formula	case	functional	remark	result
slab model of the tetragonal Hf<sub>0.5</sub>Zr<sub>0.5</sub>O<sub>2</sub> (110) surface (P42/nmc, free-standing, 6 cation layers)	Miller indices referred to a 3.6 × 3.6 × 5.2 Å cell, alternating Hf and Zr planes, 1 HF adsorbed per 26 Å² cell on each surface	one-shot HSE06 on r2SCAN+rVV10 orbitals and geometries	not checked against measurements; it may have no barrier to the lower form; sensitive to the arrangement of H; only metastable; the k-mesh can miss a band edge	ionisation energy (mean of both faces) 8.52 eV; mean electron affinity of the two faces 2.96 eV; calculated E<sub>g</sub> (counting any surface states) 5.56 eV
a free-standing (011) film of 8 cation layers cut from polar orthorhombic (Pca21) ZrO2	polar axis c, with 1 × (F⁻ added on the positive face and O replaced by F on the negative face) per 38 Å² cell	one-shot HSE06 on r2SCAN+rVV10 orbitals and geometries	not checked against measurements; the k-mesh can miss a band edge	IP of the P+ surface 8.91 eV; ionisation energy I of the surface with negative bound charge 6.95 eV; electron affinity (positive polarization face) 3.78 eV; depth of the conduction band minimum below the vacuum level of the negative polar face 1.82 eV; calculated E<sub>g</sub> (counting any surface states) 5.13 eV
a free-standing (112) film of 8 cation layers cut from tetragonal (P42/nmc) HfO2	indexed on a 3.6 × 3.6 × 5.2 Å cell, in-plane lattice relaxed, with areas as cut, bare	r2SCAN+rVV10	not checked against measurements; the film left that phase as it relaxed, and what it became depends on the search; the k-mesh can miss a band edge	ionisation energy (mean of both faces) 6.99 eV; mean electron affinity of the two faces 2.67 eV; calculated E<sub>g</sub> (counting any surface states) 4.31 eV